Computed values

RhAl in P2/m
functional: r2SCAN meta-GGA
ρ(300 K): 19 μΩ·cm

TaNb6Ag in Pm-3
functional: DFT (PBEsol)
remark: doubtful
ρ(300 K): 159 μΩ·cm